Simulation summary

At the PBEsol level, the band of the symmetric C-H stretch of CH3 bonded to C (2 modes per cell) at the reacting site after the step O-H* + Hf(MeCp)2Me(OMe) → O-Hf(MeCp)2Me* + MeOH on (101)-oriented alpha-cristobalite SiO$_{2}$ with 4.9 Q3 Si-OH surface sites per nm² (1.6 nm² cell) (remark: the product may have lower forms) shows an average length of the stretching bonds of 1.104 Å.